| Compound | Symmetry | Theory | Result | measured |
|---|---|---|---|---|
| Co$_{3}$Pd | No. 194 | r2SCAN | ρ 9.89 g/cm^3; energy of cohesion 4.56 eV per atom; electronic density of states at the Fermi level N(E$_{F}$) 0.444 per eV per atom | - |
| Gd$_{2}$Bi | No. 139 | r2SCAN | ρ 9.43 g/cm^3; energy above the convex hull of competing phases -34 meV per atom; energy of cohesion 4.25 eV per atom; electronic density of states at the Fermi level N(E$_{F}$) 0.46 per eV per atom | - |
| Ca4MgO5 | R-3m | r2SCAN | ρ 3.42 g/cm^3; energy above the convex hull of competing phases 57 meV per atom; energy of cohesion 5.54 eV per atom | - |
| KCeGa8 | Cmmm | r2SCAN | ρ 5.95 g/cm^3; energy above the convex hull of competing phases -19 meV per atom; energy of cohesion 3.12 eV per atom; electronic density of states at the Fermi level N(E$_{F}$) 0.22 per eV per atom | - |
| Cs$_{10}$Ni$_{2}$O$_{4}$Te$_{3}$ | No. 47 | PBE | ρ 4.17 g/cm^3; energy above the convex hull of competing phases 118 meV per atom; energy of cohesion 2.89 eV per atom | - |
| Pb3(AsO4)2 | C2 | PBE | ρ 6.90 g/cm^3; energy above the convex hull of competing phases 12 meV per atom; energy of cohesion 4.36 eV per atom | Pb3(AsO4)2 (phase not stated): density = 7.8 g/cm³ |
| Hg$_{4}$O$_{2}$BrF | No. 5 | r2SCAN+D4 | ρ 8.41 g/cm^3; energy above the convex hull of competing phases 111 meV per atom | - |
| ferric oxide | No. 119 | PBE | ρ 3.82 g/cm^3; energy above the convex hull of competing phases 137 meV per atom; energy of cohesion 4.98 eV per atom | Fe2O3 (R-3c): cohesive energy = 5.04 eV per atom (heats of formation); Fe2O3 (hematite, R-3c): density = 5.2 g/cm³ (298 K) |